{"compound": "hexagonal Sr₂Au₇Zn₁₂", "space_group": "P6̄, #174", "method": "r2SCAN meta-GGA", "energy of formation [eV per atom]": -0.38}
{"compound": "rhombohedral Sc₄NiRh₂Pd", "space_group": "R3̄m, #166", "method": "r2SCAN meta-GGA", "reflectance (450 nm) [%]": 30, "reflectance (550 nm) [%]": 37, "reflectance (633 nm) [%]": 54, "reflectance (650 nm) [%]": 55}
{"compound": "monoclinic Tl₃Cr₂NpSe₆", "space_group": "C2/m, #12", "method": "r2SCAN+rVV10", "field gradient Vzz (Cr) [×10²¹ V/m²]": -0.63, "field gradient's asymmetry (Cr)": 0.83, "quadrupole coupling size (Cr) [MHz]": 2.30, "highest NQR line (Cr) [MHz]": 1.27}
{"compound": "tetragonal CaYMg₂", "space_group": "P4/mmm, #123", "method": "r2SCAN meta-GGA", "mean Bader charge (Ca) [e]": 1.21, "mean Bader charge (Y) [e]": 0.95, "mean Bader charge (Mg) [e]": -1.08}